Simulation summary

crystal; symmetry; method; average volume per atom [Å³/atom]
Sc₂Te; P4/nmm, #129; PBEsol; 24.5